DFT results

r2SCAN meta-GGA gives CaGe<sub>2</sub>Pt<sub>3</sub> (P6/mmm) an avg. Bader vol. (Ca) of 13.9 Å³, an avg. Bader vol. (Pt) of 22.0 Å³ and an avg. Bader vol. (Ge) of 14.2 Å³.

r2SCAN meta-GGA gives IrRh<sub>2</sub> (Immm) a density of states at the Fermi energy of 1.04 per eV per atom.

r2SCAN meta-GGA gives Li<sub>5</sub>O<sub>6</sub>Ru (C2/m) an enthalpy of formation of -1.72 eV/atom.

r2SCAN+rVV10 predicts that HfZr3Se8 (R-3m) has a Hf 5d orbital occupancy per atom of 2.7, a Zr 4d orbital occupancy per atom of 2.7, a Se 4p orbital occupancy per atom of 4.5 and an occupied Se 4p band center relative to the valence band maximum of -2.48 eV.